Computed values

Q: What does PBEsol give for the (100) surface of orthorhombic Zn$_{2}$NBr [Pna2$_{1}$] (6.2 Å film)?
A: The mean distance to the nearest neighbour is 1.969 Å, the distance between the film's outermost nuclei is 4.170 Å and the shortest distance between two atoms is 1.798 Å.

Q: What does PBEsol give for Zn on the Au site in orthorhombic Sr$_{2}$AuGe$_{3}$ (strontium gold germanide) [Fmmm] (1 in 4)?
A: The density of states within about 0.4 eV of the Fermi level is 0.287 states/eV per atom.

Q: What does r2SCAN+rVV10 give for Mn on the Ti site in cubic TiTa$_{6}$W intermetallic [Pm$\bar{3}$] (1 in 4)?
A: The density of states within about 0.4 eV of the Fermi level is 0.887 states/eV per atom, the spin polarisation near the Fermi level is 3.90 %, the net spin moment of the cell is 3.585 μB and the largest spin moment on one atom is 3.453 μB.

Task: estimate the r2SCAN result for a neutral Nb-on-Zr antisite (site 1 of 2) in Zr4NbN5 [R-3m] (30-atom cell).
Answer: density of states within about 0.4 eV of the Fermi level 0.301 states/eV per atom

Task: estimate the PET-OMAD-S (machine-learned potential) result for orthorhombic ScNb$_{2}$B$_{4}$ (scandium niobium boride) [Immm].
Answer: volume 10.5 Å³ per atom

Q: What does r2SCAN give for monoclinic La$_{2}$NiPtSn intermetallic [Pm]?
A: The volume is 24.1 Å³ per atom.

Q: What does PBEsol give for a (001)-oriented film of CsF$_{2}$ (cesium fluoride) (about 11 Å thick, with Br for the outermost F) (remark: doubtful: the average over energy may be far from the value at the Fermi level itself, and can even change the other way)?
A: The density of states within about 0.2 eV of the Fermi level is 1.531 states/eV per atom.

Task: estimate the r2SCAN+D3(BJ)-ATM result for the (001) surface of orthorhombic LaRhGe$_{2}$ (lanthanum rhodium germanide) [Cmcm] (4.3 Å film).
Answer: work function 3.97 eV